Relaxed structures from a DFT study of the reaction N-Zr(NEtMe)3* + NH3 + NH3 → N-Zr(NH2)(NEtMe)2* + HNEtMe + NH3 (co-reactant's ligand exchange; following N-H* + Zr(NEtMe)4 → N-Zr(NEtMe)3* + HNEtMe; the grafted Zr is bonded to one NH and one NH2 of the surface) on β-Si3N4(0001) with 6.0 NH2 and 6.0 NH per nm²

They can include metastable forms, forms that only their symmetry keeps from distorting, and reference structures, such as a clean host or a free molecule. Many lattices were held, and may come from another functional. Learned potentials proposed many of the starting structures, and made any amorphous part.

A slab (6 C, 62 H, 72 N, 45 Si and 1 Zr atoms), relaxed in r2SCAN+rVV10 with the first 60 atoms held:
186
Lattice="13.1581 0 0 -6.5791 11.3953 0 0 0 27.5" pbc="T T F"
H 10.907 0.976 6
H 6.859 1.361 6
H 1.971 1.461 6
H 4.328 4.775 6
H 0.28 5.159 6
H 8.55 5.26 6
H -2.251 8.573 6
H 6.859 8.958 6
H 1.971 9.058 6
H 4.546 1.866 6.36
H -0.657 2.727 6.36
H 9.268 3.005 6.359
H -2.033 5.664 6.36
H 5.922 6.525 6.36
H 2.69 6.803 6.359
H 4.546 9.463 6.36
H -0.657 10.323 6.36
H -3.89 10.602 6.359
N 8.772 0 7.197
Si 10.487 0.212 7.197
Si 7.731 1.378 7.197
Si 1.52 2.207 7.197
N -0.203 2.392 7.197
N 4.609 2.426 7.197
N 8.752 2.779 7.197
N 2.193 3.798 7.197
Si 3.908 4.011 7.197
Si 1.152 5.177 7.197
Si 8.099 6.006 7.197
N -1.97 6.225 7.197
N 6.376 6.19 7.197
N 2.173 6.577 7.197
N -4.386 7.597 7.197
Si -2.672 7.809 7.197
Si 7.731 8.975 7.197
Si 1.52 9.804 7.197
N -0.203 9.989 7.197
N 4.609 10.023 7.197
N -4.406 10.375 7.197
N 4.386 0 8.649
N 10.985 1.02 8.649
N 1.97 1.372 8.649
N 6.782 1.406 8.649
Si 5.059 1.591 8.649
Si -1.152 2.42 8.649
Si 9.251 3.586 8.649
N -2.193 3.798 8.649
N 4.406 4.818 8.649
N 0.203 5.205 8.649
N 8.549 5.171 8.649
Si -1.52 5.39 8.649
Si 5.427 6.218 8.649
Si 2.672 7.384 8.649
N 4.386 7.597 8.649
N -2.173 8.617 8.649
N 1.97 8.969 8.649
N 6.782 9.003 8.649
Si 5.059 9.188 8.649
Si -1.152 10.017 8.649
Si -3.908 11.183 8.649
Si 10.492 0.197 10.099
Si 7.741 1.389 10.1
Si 1.507 2.212 10.093
N -0.218 2.389 10.09
N 4.614 2.413 10.097
N 8.757 2.795 10.096
N 2.192 3.8 10.13
Si 3.912 4.003 10.102
Si 1.158 5.192 10.108
Si 8.085 6.01 10.101
N -1.958 6.212 10.098
N 6.361 6.192 10.093
N 2.181 6.592 10.096
N -4.386 7.599 10.129
Si -2.664 7.796 10.103
Si 7.738 8.989 10.104
Si 1.506 9.803 10.101
N -0.218 9.988 10.094
N 4.619 10.01 10.095
N -4.398 10.391 10.097
N 2.193 11.394 10.126
N 1.961 1.379 11.547
Si 5.078 1.581 11.549
Si -1.177 2.409 11.539
N 10.981 1.003 11.55
N 6.797 1.408 11.553
Si 9.244 3.611 11.554
N -2.195 3.804 11.646
N 4.408 4.807 11.55
N 0.223 5.213 11.564
N 8.535 5.184 11.556
Si -1.493 5.39 11.564
Si 5.418 6.211 11.555
Si 2.666 7.399 11.561
N 4.387 7.599 11.648
N -2.17 8.601 11.557
N 1.952 8.974 11.555
N 6.798 9.026 11.56
Si 5.077 9.186 11.558
Si -1.162 10.001 11.554
Si -3.91 11.197 11.559
N -2.191 11.392 11.648
N -0.17 2.413 12.913
N 4.576 2.462 12.923
N 8.746 2.735 12.936
N 6.432 6.234 12.93
N -1.995 6.259 12.947
N 2.167 6.532 12.945
N -0.157 10.013 12.936
N 4.563 10.053 12.937
Si 10.478 0.23 13.019
Si 7.73 1.366 13.011
Si 1.521 2.234 12.975
Si 3.919 4.039 13.026
Si 8.126 6.022 13.018
Si -2.671 7.827 13.026
Si 7.726 8.974 13.027
Si 1.538 9.803 13.019
N -4.414 10.351 12.955
Si 1.136 5.171 13.055
N 8.768 0 13.176
N 2.212 3.797 13.172
N -4.378 7.613 13.181
H 9.506 2.681 13.616
H -0.526 3.089 13.59
H 2.916 6.494 13.639
H 6.09 6.913 13.612
H 4.144 9.422 13.622
H -3.662 10.3 13.645
H -0.532 10.641 13.644
H -2.377 5.631 13.654
H 4.619 1.894 13.759
N 10.876 1.127 14.43
N 6.741 1.354 14.449
N 4.368 4.92 14.425
N 8.69 5.191 14.425
N -2.237 8.734 14.436
N 6.723 8.896 14.43
N 2.097 8.977 14.427
N 0.302 4.99 14.523
H 5.342 5.182 14.507
H 1.238 0.648 14.65
N 1.743 1.526 14.564
H 8.392 4.235 14.559
H 1.781 8.028 14.574
H -1.248 8.869 14.604
H 6.035 9.624 14.566
H 11.817 1.401 14.678
H 6.345 2.251 14.704
H -0.392 5.692 14.752
H 2.698 1.335 14.851
H 7.236 0.976 15.248
H 10.353 0.858 15.252
H 4.002 4.506 15.286
H 8.63 5.722 15.284
H -2.7 8.412 15.278
H 7.201 8.667 15.291
H 2.046 9.515 15.282
Zr 1.065 3.617 15.995
H -1.649 4.228 16.202
H 3.717 2.459 16.301
H 10.547 2.774 16.447
H 2.315 6.109 16.357
N 3.051 3.162 16.603
H -5.955 11.324 16.571
N -0.524 2.526 16.762
C -1.737 3.329 16.821
H 0.337 7.562 16.769
H 11.597 0.785 17.306
H 3.428 3.589 17.442
C 1.865 6.145 17.361
H 1.827 8.312 17.387
C 0.546 0.423 17.544
N 1.018 4.979 17.544
C 1.132 7.476 17.516
C -0.655 1.351 17.596
H 1.476 0.973 17.722
H -1.962 3.653 17.851
H 2.715 6.115 18.07
H -6.123 11.039 18.306
H 0.682 7.571 18.507
H -0.832 1.657 18.645
C 0.603 4.794 18.915
H 0.078 3.842 19.022
H -0.074 5.586 19.27
H 1.467 4.779 19.603

A slab (6 C, 62 H, 72 N, 45 Si and 1 Zr atoms), relaxed in r2SCAN+rVV10 with the first 60 atoms held:
186
Lattice="13.1581 0 0 -6.5791 11.3953 0 0 0 27.5" pbc="T T F"
H 10.907 0.976 6
H 6.859 1.361 6
H 1.971 1.461 6
H 4.328 4.775 6
H 0.28 5.159 6
H 8.55 5.26 6
H -2.251 8.573 6
H 6.859 8.958 6
H 1.971 9.058 6
H 4.546 1.866 6.36
H -0.657 2.727 6.36
H 9.268 3.005 6.359
H -2.033 5.664 6.36
H 5.922 6.525 6.36
H 2.69 6.803 6.359
H 4.546 9.463 6.36
H -0.657 10.323 6.36
H -3.89 10.602 6.359
N 8.772 0 7.197
Si 10.487 0.212 7.197
Si 7.731 1.378 7.197
Si 1.52 2.207 7.197
N -0.203 2.392 7.197
N 4.609 2.426 7.197
N 8.752 2.779 7.197
N 2.193 3.798 7.197
Si 3.908 4.011 7.197
Si 1.152 5.177 7.197
Si 8.099 6.006 7.197
N -1.97 6.225 7.197
N 6.376 6.19 7.197
N 2.173 6.577 7.197
N -4.386 7.597 7.197
Si -2.672 7.809 7.197
Si 7.731 8.975 7.197
Si 1.52 9.804 7.197
N -0.203 9.989 7.197
N 4.609 10.023 7.197
N -4.406 10.375 7.197
N 4.386 0 8.649
N 10.985 1.02 8.649
N 1.97 1.372 8.649
N 6.782 1.406 8.649
Si 5.059 1.591 8.649
Si -1.152 2.42 8.649
Si 9.251 3.586 8.649
N -2.193 3.798 8.649
N 4.406 4.818 8.649
N 0.203 5.205 8.649
N 8.549 5.171 8.649
Si -1.52 5.39 8.649
Si 5.427 6.218 8.649
Si 2.672 7.384 8.649
N 4.386 7.597 8.649
N -2.173 8.617 8.649
N 1.97 8.969 8.649
N 6.782 9.003 8.649
Si 5.059 9.188 8.649
Si -1.152 10.017 8.649
Si -3.908 11.183 8.649
Si 10.492 0.197 10.098
Si 7.741 1.388 10.1
Si 1.507 2.213 10.092
N -0.218 2.389 10.089
N 4.614 2.414 10.098
N 8.757 2.795 10.096
N 2.192 3.8 10.132
Si 3.912 4.003 10.102
Si 1.158 5.192 10.107
Si 8.085 6.01 10.101
N -1.958 6.212 10.098
N 6.36 6.192 10.093
N 2.181 6.593 10.097
N -4.386 7.599 10.13
Si -2.664 7.796 10.103
Si 7.738 8.988 10.103
Si 1.507 9.803 10.101
N -0.218 9.988 10.094
N 4.619 10.01 10.095
N -4.398 10.39 10.097
N 2.193 11.394 10.126
N 10.981 1.005 11.548
N 1.967 1.38 11.542
Si -1.174 2.408 11.54
N 6.797 1.407 11.554
Si 5.079 1.582 11.55
Si 9.245 3.61 11.555
N -2.194 3.802 11.648
N 4.404 4.811 11.551
N 0.222 5.21 11.561
N 8.535 5.184 11.555
Si -1.495 5.389 11.564
Si 5.416 6.213 11.555
Si 2.663 7.399 11.564
N -2.169 8.601 11.557
N 1.953 8.975 11.556
N 6.798 9.026 11.56
Si 5.076 9.187 11.559
Si -1.16 10 11.554
Si -3.907 11.196 11.557
N -2.189 11.391 11.648
N 4.384 7.601 11.652
N -0.164 2.406 12.913
N 4.576 2.463 12.923
N 8.743 2.739 12.937
N 6.432 6.238 12.928
N -1.997 6.258 12.947
N 2.159 6.531 12.947
N -0.155 10.011 12.937
N 4.567 10.059 12.938
Si 10.478 0.234 13.017
Si 7.73 1.367 13.012
Si 1.528 2.229 12.973
Si 3.921 4.041 13.028
Si 8.126 6.022 13.017
Si -2.67 7.826 13.025
Si 7.727 8.974 13.025
Si 1.541 9.806 13.019
N -4.412 10.35 12.954
Si 1.128 5.168 13.054
N 8.769 0.002 13.176
N 2.212 3.796 13.186
N -4.378 7.613 13.181
H 9.505 2.683 13.616
H -0.512 3.085 13.591
H -2.386 5.629 13.65
H 2.906 6.494 13.643
H 6.092 6.919 13.609
H 4.151 9.426 13.624
H -3.66 10.298 13.642
H -0.533 10.635 13.646
H 4.661 1.912 13.767
N 10.876 1.144 14.421
N 4.372 4.926 14.424
N 8.687 5.194 14.426
N -2.235 8.732 14.436
N 6.727 8.897 14.431
N 2.105 8.984 14.426
N 6.743 1.352 14.452
N 0.287 4.964 14.514
H 5.344 5.197 14.492
H 1.279 0.631 14.647
N 1.779 1.512 14.555
H 8.391 4.238 14.563
H 1.778 8.042 14.591
H -1.245 8.864 14.601
H 6.049 9.633 14.576
H 11.822 1.414 14.659
H 6.374 2.254 14.731
H -0.438 5.635 14.742
H 2.744 1.322 14.803
H 7.229 0.941 15.241
H 10.359 0.876 15.247
H 4.032 4.491 15.287
H 8.626 5.729 15.283
H -2.691 8.401 15.278
H 7.208 8.66 15.288
H 2.103 9.531 15.276
Zr 1.147 3.619 15.961
H 2.011 6.425 16.219
H 3.754 2.397 16.353
H -0.316 7.249 16.441
N 3.122 3.149 16.603
H -1.692 3.994 16.581
H 0.68 0.591 16.821
N -0.325 2.409 16.77
H 10.713 2.408 16.776
H 12.09 0.459 17.006
C -1.595 3.032 17.096
H 0.812 8.454 17.089
C 1.522 6.395 17.202
C 0.411 7.445 17.235
C -0.188 1.063 17.297
H 3.51 3.608 17.42
N 1.041 5.045 17.456
H 2.302 6.663 17.937
H -1.716 3.227 18.172
H -0.118 7.434 18.192
C -0.008 0.979 18.812
C 0.793 4.811 18.861
H 0.427 3.795 19.015
H 0.917 1.479 19.111
H -6.533 11.33 19.134
H 12.318 1.448 19.344
H 0.046 5.501 19.282
H 1.712 4.931 19.463

A slab (6 C, 62 H, 72 N, 45 Si and 1 Zr atoms), relaxed in r2SCAN+rVV10 with the first 60 atoms held:
186
Lattice="13.1581 0 0 -6.5791 11.3953 0 0 0 27.5" pbc="T T F"
H 10.907 0.976 6
H 6.859 1.361 6
H 1.971 1.461 6
H 4.328 4.775 6
H 0.28 5.159 6
H 8.55 5.26 6
H -2.251 8.573 6
H 6.859 8.958 6
H 1.971 9.058 6
H 4.546 1.866 6.36
H -0.657 2.727 6.36
H 9.268 3.005 6.359
H -2.033 5.664 6.36
H 5.922 6.525 6.36
H 2.69 6.803 6.359
H 4.546 9.463 6.36
H -0.657 10.323 6.36
H -3.89 10.602 6.359
N 8.772 0 7.197
Si 10.487 0.212 7.197
Si 7.731 1.378 7.197
Si 1.52 2.207 7.197
N -0.203 2.392 7.197
N 4.609 2.426 7.197
N 8.752 2.779 7.197
N 2.193 3.798 7.197
Si 3.908 4.011 7.197
Si 1.152 5.177 7.197
Si 8.099 6.006 7.197
N -1.97 6.225 7.197
N 6.376 6.19 7.197
N 2.173 6.577 7.197
N -4.386 7.597 7.197
Si -2.672 7.809 7.197
Si 7.731 8.975 7.197
Si 1.52 9.804 7.197
N -0.203 9.989 7.197
N 4.609 10.023 7.197
N -4.406 10.375 7.197
N 4.386 0 8.649
N 10.985 1.02 8.649
N 1.97 1.372 8.649
N 6.782 1.406 8.649
Si 5.059 1.591 8.649
Si -1.152 2.42 8.649
Si 9.251 3.586 8.649
N -2.193 3.798 8.649
N 4.406 4.818 8.649
N 0.203 5.205 8.649
N 8.549 5.171 8.649
Si -1.52 5.39 8.649
Si 5.427 6.218 8.649
Si 2.672 7.384 8.649
N 4.386 7.597 8.649
N -2.173 8.617 8.649
N 1.97 8.969 8.649
N 6.782 9.003 8.649
Si 5.059 9.188 8.649
Si -1.152 10.017 8.649
Si -3.908 11.183 8.649
N 8.772 0 10.134
Si 10.493 0.2 10.101
Si 7.738 1.39 10.102
Si 1.506 2.209 10.1
N -0.22 2.393 10.095
N 4.617 2.413 10.093
N 8.76 2.791 10.095
N 2.19 3.8 10.13
Si 3.912 3.998 10.101
Si 1.157 5.191 10.107
Si 8.085 6.007 10.101
N -1.963 6.21 10.095
N 6.361 6.189 10.094
N 2.181 6.591 10.093
N -4.385 7.597 10.132
Si -2.664 7.796 10.1
Si 7.739 8.987 10.102
Si 1.505 9.804 10.101
N -0.219 9.99 10.094
N 4.618 10.011 10.094
N -4.399 10.389 10.094
N 4.383 0.001 11.645
N 10.991 1.003 11.557
N 1.949 1.378 11.553
N 6.796 1.42 11.557
Si 5.074 1.588 11.555
Si -1.163 2.409 11.555
Si 9.246 3.601 11.555
N 4.411 4.798 11.553
N 0.217 5.23 11.566
N 8.53 5.173 11.556
Si -1.502 5.386 11.557
Si 5.414 6.202 11.556
Si 2.673 7.402 11.551
N 4.391 7.596 11.64
N -2.164 8.597 11.554
N 1.953 8.973 11.556
N 6.795 9.016 11.555
Si 5.077 9.181 11.553
Si -1.165 10.008 11.554
Si -3.915 11.2 11.556
N -2.193 3.799 11.65
N -0.156 2.419 12.938
N 4.565 2.452 12.937
N 8.758 2.721 12.938
N -2.037 6.242 12.944
N 6.415 6.207 12.94
N 2.199 6.524 12.931
N -0.157 10.028 12.934
N 4.559 10.042 12.936
N -4.409 10.32 12.935
Si 10.477 0.22 13.015
Si 7.723 1.362 13.02
Si 1.542 2.214 13.016
Si 3.9 4.025 13.02
Si 1.155 5.176 13.037
Si 8.107 6.005 13.017
Si -2.69 7.827 13.013
Si 7.72 8.959 13.019
Si 1.536 9.806 13.017
N 8.774 0.001 13.187
N 2.192 3.802 13.172
N 8.766 7.593 13.179
H 4.141 1.82 13.618
H 9.509 2.689 13.627
H -0.519 3.058 13.643
H -2.527 5.612 13.585
H 2.966 6.47 13.603
H 6.067 6.87 13.633
H 4.139 9.408 13.616
H -3.654 10.279 13.622
H -0.488 10.721 13.607
H -0.624 5.823 14.296
N 10.956 1.097 14.439
N 6.721 1.291 14.425
N 2.109 1.376 14.412
N 4.308 4.909 14.436
N 8.68 5.171 14.421
N -2.246 8.744 14.404
N 6.721 8.883 14.428
N 2.082 8.962 14.423
H 11.96 1.195 14.545
N 0.207 5.239 14.474
H 1.772 8.003 14.523
H -1.267 8.98 14.502
H 1.784 0.431 14.559
H 6.041 2.028 14.556
H 8.357 4.222 14.555
H 6.051 9.628 14.564
H 5.277 5.089 14.656
H 3.751 4.659 15.248
H 10.553 0.695 15.278
H 7.21 1.076 15.284
H 2.082 1.916 15.266
H 8.613 5.707 15.277
H -2.641 8.416 15.275
H 7.225 8.676 15.281
H 1.985 9.473 15.291
H 3.173 6.835 16.035
H -1.311 2.705 16.102
H -0.383 7.954 16.359
Zr 0.428 4.809 16.463
N -0.705 3.12 16.805
H 3.697 2.741 16.935
N 2.388 4.413 17.108
C 3.139 6.786 17.127
H 1.99 2.344 17.255
H 4.382 5.043 17.297
H -2.697 7.497 17.318
C -0.545 7.74 17.423
C 2.787 3.062 17.473
H 2.171 7.165 17.468
H 3.918 7.452 17.508
H -2.162 9.184 17.522
C 3.371 5.365 17.609
N -0.244 6.345 17.649
H -0.982 2.753 17.709
C -1.966 8.147 17.812
H 0.166 8.378 17.983
H 3.008 2.982 18.551
H 3.389 5.344 18.715
H -2.126 8.069 18.89
C -0.296 5.941 19.041
H 0.119 4.927 19.161
H -1.314 5.913 19.453
H 0.313 6.604 19.679
